| crystal | space group | method | remark | result |
|---|---|---|---|---|
| orthorhombic PtGe2(110) on tetragonal LaCuOSe(100) | - | r2SCAN+rVV10 | this method failed a lab check: work of separation | interfacial work of separation 0.968 J/m² |
| ordered CdSe0.2S0.8 | I-4, no. 82 | r2SCAN | - | V/N 26.0 Å^3/atom |